Simulation summary

Ga-site Si with added H close to the a-Al₂O₃/a-InGa₃Zn₂O₈ interface, a-InGa₃Zn₂O₈ side of interface 1, d = 2.0 Å
functional: r2SCAN
remark: one site in one model; the passivant doesn't stay bonded at the defect; its depth differs with its charge; not checked against measurements
energy released on binding a free H atom, with the Fermi level at the valence-band maximum of amorphous InGa₃Zn₂O₈: 4.49 eV
H binding energy with E_F at midgap of a-InGa₃Zn₂O₈ (free-atom reference, positive = bound): 3.63 eV
energy gain on capture of a free H atom (positive if bound), Fermi level at the a-InGa₃Zn₂O₈ conduction band minimum: 2.78 eV

SiO₂ with incorporated nitrogen on Si(001), Si dangling bond (backed by three Si, a model of the Pb1 centre) with added H near the interface, 0.6 Å from interface 2 on the Si side
functional: HSE06
remark: one site in one model; a lower structure may be missing; this method missed its lab check
binding energy E_b referenced to an isolated H atom, positive for a bound state, with the defect charge unchanged at 0: 3.50 eV
E_bind (isolated H atom reference, E_F = E_VBM(Si), > 0 if bound): 3.50 eV
E_bind (isolated H atom reference, E_F = E_V + E_g/2 of Si, > 0 if bound): 3.50 eV
binding energy E_b with respect to a free H atom (E_F at the Si CBM, E_b > 0 if bound): 3.26 eV

an O vacancy with added H near the interface of amorphous Al2O3 on amorphous InGaZnO4, 0.4 Å into the amorphous Al2O3 from interface 2
functional: r2SCAN
remark: one site in one model; includes a wider rearrangement of the stack; not checked against measurements
binding energy E_b referenced to an isolated H atom, positive for a bound state, with the defect charge unchanged at +1: 3.52 eV

O dangling bond (backed by one Si) with added H near the interface of SiO2 on Si0.75Ge0.25(110) strained to Si, a-SiO₂ side of interface 1, d = 5.8 Å
functional: r2SCAN
remark: one site in one model; a lower structure may be missing; the same calculation in HSE06 missed its lab check
binding energy relative to an isolated H atom (positive if bound) with the Fermi level at the valence band maximum of Si₀.₇₅Ge₀.₂₅: 4.49 eV
binding energy relative to an isolated H atom with the Fermi level at midgap of Si₀.₇₅Ge₀.₂₅ (positive = bound): 4.22 eV
energy cost of removing the bound H as a free atom with E_F at the conduction band edge of Si₀.₇₅Ge₀.₂₅: 3.94 eV

an O vacancy with added H near the interface of amorphous HfO2 on amorphous In3GaZn2O8, 1.2 Å into the amorphous In3GaZn2O8 from interface 1
functional: HSE06
remark: one site in one model; the passivant doesn't stay bonded at the defect; not checked against measurements
binding energy E_b referenced to an isolated H atom, positive for a bound state, with the defect charge unchanged at +1: 3.59 eV

Ga-site Al with added H close to the a-SiO₂/a-InGaZnO₄ interface, a-InGaZnO₄ side of interface 1, d = 6.4 Å
functional: r2SCAN
remark: one site in one model; not checked against measurements
energy released on binding a free H atom, with the Fermi level at the valence-band maximum of amorphous InGaZnO₄: 4.65 eV
H binding energy with E_F at midgap of a-InGaZnO₄ (free-atom reference, positive = bound): 3.89 eV
energy gain on capture of a free H atom (positive if bound), Fermi level at the a-InGaZnO₄ conduction band minimum: 3.14 eV

an O vacancy with added H near the interface of amorphous HfO2 on amorphous In2O3, 6.5 Å into the amorphous In2O3 from interface 1
functional: r2SCAN
remark: one site in one model; not checked against measurements
binding energy E_b referenced to an isolated H atom, positive for a bound state, with the defect charge unchanged at +1: 2.91 eV

Al on In's site with added H near the interface of amorphous Al2O3 on bixbyite In2O3(001), 3.7 Å into the bixbyite In2O3 from interface 1
functional: r2SCAN
remark: one site in one model; not checked against measurements
binding energy with respect to free atomic hydrogen (positive if bound) for E_F at the valence band edge of bixbyite-type In₂O₃: 4.45 eV
H removal energy referenced to the free atom at E_F = (E_c + E_v)/2 of bixbyite In₂O₃ (positive if bound): 3.62 eV
binding energy relative to an isolated H atom with the Fermi level at the conduction band minimum of bixbyite In₂O₃ (positive = bound): 2.78 eV

•Si≡C3 center with H added close to the interface of SiO₂ with (112̄0)-oriented 4H-SiC, distance 0.8 Å from interface 2 into 4H-SiC
functional: HISS
remark: one site in one model; a lower structure may be missing; the same calculation in HSE06 missed its lab check
binding energy E_b referenced to an isolated H atom, positive for a bound state, with the defect charge unchanged at 0: 3.76 eV
energy released on capture of an isolated hydrogen atom from vacuum (E_F − E_V = 0 in 4H-SiC): 1.77 eV
H binding energy E_b (free-atom reference, positive if bound, E_F at 4H-SiC midgap): 3.61 eV
E_b vs. free H atom (E_F = E_c of 4H-SiC, > 0 if bound): 3.51 eV

O vacancy with added H near the interface of HfO2/SiO2 on Si0.75Ge0.25(001) strained to Si, a-SiO₂ region, distance d = 0.1 Å from interface 1, SiO₂ on the top Si₀.₇₅Ge₀.₂₅(001) face
functional: HSE06
remark: one site in one model; not checked against measurements
binding energy E_b referenced to an isolated H atom, positive for a bound state, with the defect charge unchanged at 0: 1.31 eV
binding energy E_b referenced to an isolated H atom, positive for a bound state, with the defect charge unchanged at -1: 3.57 eV
binding energy relative to an isolated H atom (positive if bound) with the Fermi level at the valence band maximum of Si₀.₇₅Ge₀.₂₅: 1.96 eV
binding energy relative to an isolated H atom with the Fermi level at midgap of Si₀.₇₅Ge₀.₂₅ (positive = bound): 1.51 eV
energy cost of removing the bound H as a free atom with E_F at the conduction band edge of Si₀.₇₅Ge₀.₂₅: 1.66 eV

V_O with added H near the a-Al₂O₃/a-InGaZn₄O₇ interface, a-Al₂O₃ side of interface 1, d = 0.1 Å
functional: HSE06
remark: one site in one model; not checked against measurements
binding energy E_b referenced to an isolated H atom, positive for a bound state, with the defect charge unchanged at +1: 3.48 eV

In-site Mg with added H close to the a-Al₂O₃/a-In₃GaZn₂O₈ interface, a-In₃GaZn₂O₈ side of interface 1, d = 2.4 Å
functional: HSE06
remark: one site in one model; includes a wider rearrangement of the stack; not checked against measurements
binding energy E_b referenced to an isolated H atom, positive for a bound state, with the defect charge unchanged at +1: 3.60 eV
energy released on binding a free H atom, with the Fermi level at the valence-band maximum of amorphous In₃GaZn₂O₈: 5.45 eV
H binding energy with E_F at midgap of a-In₃GaZn₂O₈ (free-atom reference, positive = bound): 4.43 eV

V_O with added H near the a-HfO₂/a-InGaZn₄O₇ interface, a-InGaZn₄O₇ side of interface 1, d = 1.8 Å
functional: HSE06
remark: one site in one model; a lower structure may be missing; the passivant doesn't stay bonded at the defect; includes a wider rearrangement of the stack; not checked against measurements
binding energy E_b referenced to an isolated H atom, positive for a bound state, with the defect charge unchanged at +2: 2.33 eV

H-decorated N dangling bond at an Si–N–Si site close to the Si₃N₄-on-Si(001) interface, a-Si₃N₄ side of interface 1, d = 4.4 Å
functional: r2SCAN
remark: one site in one model; a lower structure may be missing; not checked against measurements
E_bind (isolated H atom reference, E_F = E_VBM(Si), > 0 if bound): 4.22 eV
E_bind (isolated H atom reference, E_F = E_V + E_g/2 of Si, > 0 if bound): 3.84 eV
binding energy E_b with respect to a free H atom (E_F at the Si CBM, E_b > 0 if bound): 3.46 eV

N on Si's site with added H near the interface of Al2O3 on Si(001), 3.5 Å into the Si from interface 1, the upper (001) face of Si against Al2O3
functional: r2SCAN
remark: one site in one model; includes a wider rearrangement of the stack; the passivant doesn't stay bonded at the defect; not checked against measurements
E_bind (isolated H atom reference, E_F = E_VBM(Si), > 0 if bound): 2.75 eV

Ga-site Al with added H close to the a-HfO₂/a-InGa₃Zn₂O₈ interface, a-InGa₃Zn₂O₈ side of interface 1, d = 1.1 Å
functional: r2SCAN
remark: one site in one model; not checked against measurements
energy released on binding a free H atom, with the Fermi level at the valence-band maximum of amorphous InGa₃Zn₂O₈: 4.96 eV
H binding energy with E_F at midgap of a-InGa₃Zn₂O₈ (free-atom reference, positive = bound): 4.10 eV
energy gain on capture of a free H atom (positive if bound), Fermi level at the a-InGa₃Zn₂O₈ conduction band minimum: 3.25 eV